SrRh2As2 [I4/mmm] by r2SCAN -> heat of formation -0.89 eV/atom
spinel Sc2ZnTe4 by r²SCAN+rVV10 -> heat of formation -1.17 eV/atom